DFT results

ordered Ba₀.₅Ca₀.₅SrZnBi₂ in Cm
functional: r2SCAN
energy of mixing from BaSrZnBi2 and CaSrZnBi2 in the Cmc21 structure: 4.176 meV/atom